Simulation summary

When CsRb4Ca2As3 in I4/mmm is calculated with RPBE (remark: doubtful: it includes the strain energy of another functional's geometry), the Rb5Ca2As3–Cs5Ca2As3 mixing energy (I4/mmm endmembers as reference) is 3.483 meV atom⁻¹.